amorphous InGaZnO_x (In/Ga/Zn molar ratio 2/1/1), Ga atom (bonded to 5 O; 2.73 Å from the defect) at interstitial H (charge +1; as a hydroxyl; nearest metals Zn at 2.5 Å, Ga at 2.5 Å, In at 2.6 Å, Ga at 2.7 Å and In at 2.8 Å)
functional: DFT-r2SCAN
remark: such values missed their lab check; a learned potential made the glass
nuclear quadrupole coupling constant C_Q of ⁷¹Ga: 18.2 MHz
electric field gradient asymmetry parameter: 0.53

amorphous indium gallium oxide with an atomic In:Ga ratio of 2:1, Ga atom (bonded to 4 O at 1.81 to 1.88 Å) (the lower in coupling of 2 such), melt-quench model no. 1, without defects
functional: DFT-r2SCAN
remark: such values missed their lab check; a learned potential made the glass
nuclear quadrupole coupling constant C_Q of ⁷¹Ga: 16.9 MHz
electric field gradient asymmetry parameter: 0.70

amorphous InGaZnO4, Ga atom (with a share of the trapped electrons; neighbours O at 1.88, 1.91 and 1.93 Å; nearest metal Ga at 2.70 Å; 3.1 Å from the defect) at interstitial H (charge -1; as a hydroxyl; nearest metals Zn at 2.6 Å, Zn at 2.7 Å, In at 2.7 Å, Ga at 3.1 Å and Ga at 3.3 Å)
functional: DFT-r2SCAN
remark: such values missed their lab check; a learned potential made the glass; metals trap two of the electrons, and in HSE06 such forms are almost never as stable as charge +1; includes a lasting rearrangement of the glass; the sign means little, as η is near 1
nuclear quadrupole coupling constant C_Q of ⁷¹Ga: -21.5 MHz
electric field gradient asymmetry parameter: 0.95

amorphous Ga2O3, Ga atom (bonded to 5 O; 2.97 Å from the defect) at interstitial H (charge -1; as H on metal; nearest metals Ga at 1.5 Å, Ga at 2.9 Å, Ga at 2.9 Å, Ga at 3.0 Å and Ga at 3.0 Å)
functional: LAK on r2SCAN geometries
remark: such values missed their lab check; a learned potential made the glass; usually not the lowest form at this charge; includes a lasting rearrangement of the glass
nuclear quadrupole coupling constant C_Q of ⁷¹Ga: 17.7 MHz

amorphous InGaZnO_x (In/Ga/Zn molar ratio 1/3/2), Ga atom (bonded to 4 O; 3.05 Å from the defect) at an O vacancy holding two H (charge 0; as two H on metals; the missing O was bonded to 1 Ga and 3 Zn; nearest metals Ga at 1.8 Å, Zn at 2.0 Å, Zn at 2.2 Å, Zn at 2.2 Å and Ga at 3.0 Å)
functional: DFT-r2SCAN
remark: such values missed their lab check; a learned potential made the glass
nuclear quadrupole coupling constant C_Q of ⁷¹Ga: 16.2 MHz
electric field gradient asymmetry parameter: 0.51

amorphous In-Ga oxide (In:Ga = 1:2), Ga atom (bonded to 5 O; to 6 O without the defect; 3.65 Å from the defect) at interstitial H (charge -1; as a hydroxyl; nearest metals In at 2.6 Å, In at 2.7 Å, Ga at 2.9 Å, Ga at 3.0 Å and Ga at 3.2 Å)
functional: HSE06 on r2SCAN geometries
remark: such values missed their lab check; a learned potential made the glass; metals trap two of the electrons, and in HSE06 such forms are almost never as stable as charge +1; includes a lasting rearrangement of the glass
nuclear quadrupole coupling constant C_Q of ⁷¹Ga: -16.6 MHz